Simulation summary

Formula; Symmetry; System; Method; Result
Ga5Al2SbAs6; #160; -; PBEsol; "cell parameter a 4.057 Å; unit-cell parameter c 69.65 Å; density 4.887 g/cm^3; mean nearest-neighbor separation 2.466 Å; shortest As–neighbor distance in the first coordination shell 2.452 Å; longest As bond length in the first coordination shell 2.475 Å"
GeBiSbTe4; -; sheet, +1.5% uniaxial strain along a shortest lattice vector; PBEsol; "cell parameter a 4.291 Å; b-axis lattice constant 7.302 Å; mean nearest-neighbor separation 2.953 Å; thickness d from the bottommost to the topmost atom 10.99 Å; shortest Te–neighbor distance in the first coordination shell 2.794 Å; longest Te bond length in the first coordination shell 3.226 Å"
Ga2AlInSb4; #25; +4.5% axial strain in the [010] direction; PBE; "cell parameter a 4.481 Å; b-axis lattice constant 18.89 Å; unit-cell parameter c 6.121 Å; density 4.926 g/cm^3; mean nearest-neighbor separation 2.735 Å; shortest Ga–neighbor distance in the first coordination shell 2.698 Å"
Ti3NbC4; #215; -; LDA; "cell parameter a 4.677 Å; density 4.618 g/cm^3; mean nearest-neighbor separation 2.023 Å; shortest Ti–neighbor distance in the first coordination shell 2.021 Å; longest Ti bond length in the first coordination shell 2.021 Å"